crystal; symmetry; case; theory; result
Cs3LiI4; Cmcm, no. 63; -; r²SCAN+rVV10; "EFG Vzz (Li) 0.04 ×10²¹ V/m²; asymmetry parameter of the electric field gradient at Li 0.81; Li NQCC (absolute value) 0.039 MHz; highest nuclear quadrupole resonance frequency of lithium 0.022 MHz"
PrRu2Si2; I4/mmm, no. 139; 99Ru Mössbauer spectrum; DFT (r2SCAN); "chemical isomer shift of Ru relative to ruthenium metal -0.30 mm/s; Mössbauer quadrupole coupling of ruthenium 0.45 mm/s; EFG Vzz (Ru) 5.75 ×10²¹ V/m²; asymmetry parameter of the electric field gradient at Ru 0.00"
K2Co(OH)6; R-3, no. 148; -; r²SCAN+U; hole mass parallel to the c-axis 38 mₑ
CaYNi4In2; Pmm2; -; DFT (r2SCAN); mean atomic volume 17.8 A^3/atom
Sc2Pd2Al; Immm, no. 71; -; DFT (r2SCAN); bulk elastic modulus 117 GPa
YZrB4; Immm, no. 71; -; DFT (r2SCAN); average interband ε₂ between 800 and 2500 nm 9.6
CrRh5Cu2; I4/mmm, no. 139; -; DFT (r2SCAN); "Drude plasma frequency 5.30 eV; r.m.s. Fermi speed 4.02 ×10⁵ m/s; figure of merit ρ0λ 7.57 ×10⁻¹⁶ Ω m²; smallest intraband plasma frequency 4.78 eV; max. plasma freq. 5.54 eV; product of resistivity and electron mean free path along the most favourable axis 6.97 ×10⁻¹⁶ Ω m²"
Mg2Ag2Ga; Cmc21, no. 36; -; DFT (r2SCAN); "CIELAB lightness L* 88; a* (CIELAB colour) 2; color parameter b* -1; metric chroma C*ab 3"